Computed values

When Ar segregated at the Σ5 (310)[001] symmetric tilt grain boundary in fcc Cu (0.81 nm² per solute atom) is calculated with DFT-PBEsol (remark: only its sign in r2SCAN was checked against measurements), the Rice-Wang change in the work of separation per solute atom (negative if embrittling) (solute at its most stable site on either fracture surface) is -4.23 eV.